Calculated properties

Q: What does SevenNet-l3i5+D3(BJ) (machine-learned potential) give for Rb5RhSeO2 (space group P4/mmm)?
A: The formation enthalpy is -0.95 eV/atom.

Task: estimate the TASK result for AgCsPRb (space group No. 11).
Answer: calculated bandgap 1.95 eV

Task: estimate the AM05 result for BaHO<sub>2</sub>V (space group No. 123).
Answer: C13 65.53 GPa, C33 167.4 GPa, C44 82.22 GPa, largest local spin magnetic moment μ<sub>spin</sub> 1.673 μB, polycrystalline Poisson's ratio ν (Hill average) 0.222 and polycrystalline longitudinal sound velocity 6.288 km s⁻¹

Task: estimate the rVV10 result for MgPbSnTe<sub>3</sub> (space group No. 12) (C2-ordered, unlike-pair fraction 57%) (remark: doubtful: it includes the strain energy of another functional's geometry).
Answer: formation enthalpy -0.47 eV/atom

Task: estimate the N12 result for In2Ga2PSb3 (space group P-4m2).
Answer: C44 37.02 GPa, polycrystalline Poisson's ratio ν (Hill average) 0.260, theoretical Vickers hardness (H<sub>v</sub>, empirical model) 4.406 GPa, polycrystalline longitudinal sound velocity 4.058 km s⁻¹, isotropic aggregate V<sub>S</sub> 2.312 km s⁻¹ and θ<sub>D</sub>^el 248.7 K

Task: estimate the r2SCAN result for N<sub>3</sub>RuTa<sub>2</sub> (space group No. 174).
Answer: mean atomic volume 11.3 Å³ per atom

Task: estimate the AM05 result for ZrNb2C2 (space group Immm).
Answer: calculated bandgap 0.00 eV

Task: estimate the optB86b-vdW result for CaLaTe<sub>4</sub>Y<sub>2</sub> (space group No. 10).
Answer: calculated bandgap 0.00 eV

Q: What does HSE06 give for Sc2Cu2S5 (space group P42/m)?
A: The formation enthalpy is -1.02 eV/atom.

Task: estimate the MS2 result for Mg<sub>2</sub>MnSe<sub>3</sub> (space group No. 44) (P = 1 GPa).
Answer: net magnetic moment μ 0.83 Bohr magnetons per atom

Q: What does PBEsol+DMFT give for tetragonal chromium monoboride (space group No. 141)?
A: The largest paramagnetic-state d-shell local moment at long times is 0.162 μB, the maximum equal-time d-shell moment is 1.860 μB and the effective mass enhancement is 1.231.

Task: estimate the MACE-MPA-0 (machine-learned potential) result for CsInS<sub>2</sub> (space group No. 166).
Answer: mean atomic volume 27.7 Å³ per atom